According to r2SCAN with HSE06 band edges, a Bi(Hf) center in polar orthorhombic hafnium oxide (space group Pca2_1) (remark: further charges may be stable) has an emission FWHM at room temperature for electron capture in charge state +1 of 0.69 eV.
At the r2SCAN with HSE06 band edges level, a Mn(Ge) center in titanite-type CaGe2O5 (space group C2/c) (Wyckoff position 4e at (0, 0.69, 0.25)) shows a full width at half maximum of the emission band at room temperature for hole capture at charge 0 of 0.72 eV.
At the HSE06 level, a Nb(Hf) center in CdI2-type hafnium diselenide shows an emission FWHM at room temperature for electron capture in charge state +1 of 0.31 eV.
According to HSE06, a N(Si) center in Si (silicon) has an emission FWHM at room temperature for electron capture in charge state +1 of 0.30 eV.